Simulation summary

Within LDA, NbMoCSi (R3m) is found to have a near-Fermi-level density of states (DOS, window half-width ≈ 0.2 eV) of 0.868 states/eV per atom and a mean magnitude of the group velocity on the Fermi surface of 3.453 10⁵ m/s.

Within PBE, Co₄Nb₂TaTi (Amm2) (-0.8% uniaxial deformation along [001]) is found to have a near-Fermi-level density of states (DOS, window half-width ≈ 0.2 eV) of 0.900 states/eV per atom.

MoBaS₃ (P6₃/mmc) (under biaxial strain of +0.8% in the (112̄0) plane) was studied in PBEsol, where its near-Fermi-level density of states (DOS, window half-width ≈ 0.2 eV) equals 0.405 states/eV per atom, its spin polarization around the Fermi energy equals 65.05 %, its maximum atom-resolved spin moment equals 1.031 μ_B, its E(ε) − E(0) equals 0.921 meV/atom and its mean in-plane stress (negative in compression) equals 0.965 GPa.

hcp columbium was studied in PBE, where its near-Fermi-level density of states (DOS, window half-width ≈ 0.2 eV) equals 1.430 states/eV per atom and its mean magnitude of the group velocity on the Fermi surface equals 4.470 10⁵ m/s.

Within r2SCAN+rVV10, WTiSSe3 (P3m1) (+3% biaxial strain in the (0001) plane) is found to have a near-Fermi-level density of states (DOS, window half-width ≈ 0.2 eV) of 0.182 states/eV per atom.

Within PBEsol, Y4Se3 (R-3m) is found to have a near-Fermi-level density of states (DOS, window half-width ≈ 0.2 eV) of 0.558 states/eV per atom.

Within r2SCAN, Al₃InTi₄ (Cmmm) is found to have a near-Fermi-level density of states (DOS, window half-width ≈ 0.2 eV) of 0.775 states/eV per atom.

Within r2SCAN, tungsten monophosphide (P6̄m2) is found to have a near-Fermi-level density of states (DOS, window half-width ≈ 0.2 eV) of 0.367 states/eV per atom and a mean magnitude of the group velocity on the Fermi surface of 6.938 10⁵ m/s.

Sn5Si3 (P3m1) (at 2 GPa) was studied in PBEsol, where its near-Fermi-level density of states (DOS, window half-width ≈ 0.2 eV) equals 0.188 states/eV per atom.

anatase-type iridium(IV) oxide was studied in r2SCAN, where its near-Fermi-level density of states (DOS, window half-width ≈ 0.2 eV) equals 0.602 states/eV per atom and its relative energy vs. the Pa3̄ polymorph equals 231.5 meV/atom.

Within SCAN, Sn (Pm-3m) (at 8 GPa) is found to have a near-Fermi-level density of states (DOS, window half-width ≈ 0.2 eV) of 0.477 states/eV per atom and a mean magnitude of the group velocity on the Fermi surface of 14.41 10⁵ m/s.

Within r2SCAN+rVV10, Sn3SiGe4 (P3m1) is found to have a near-Fermi-level density of states (DOS, window half-width ≈ 0.2 eV) of 0.162 states/eV per atom.

Within PBE, Ni₂PtFe (P4mm) is found to have a near-Fermi-level density of states (DOS, window half-width ≈ 0.2 eV) of 1.190 states/eV per atom, a mean magnitude of the group velocity on the Fermi surface of 2.890 10⁵ m/s, a spin polarization around the Fermi energy of -63.43 %, a maximum atom-resolved spin moment of 2.806 μ_B, a directionally averaged bare plasma frequency of 5.983 eV and an ω_p (basal plane) of 6.510 eV.

MnWSn (P63/mmc) (on the lattice of MnFeSn) was studied in PBE, where its near-Fermi-level density of states (DOS, window half-width ≈ 0.2 eV) equals 0.594 states/eV per atom, its spin polarization around the Fermi energy equals -1.29 % and its maximum atom-resolved spin moment equals 2.122 μ_B.

Within PBEsol, SnGa₂Ti₂Ge (P4mm) (+0.5% uniaxial deformation along [110]) is found to have a near-Fermi-level density of states (DOS, window half-width ≈ 0.2 eV) of 0.659 states/eV per atom, an E(ε) − E(0) of 0.250 meV/atom and an axial stress under uniaxial loading (tensile positive) of 0.769 GPa.

BiGaPAs (Pmm2) was studied in PBEsol, where its near-Fermi-level density of states (DOS, window half-width ≈ 0.2 eV) equals 0.293 states/eV per atom and its mean magnitude of the group velocity on the Fermi surface equals 5.244 10⁵ m/s.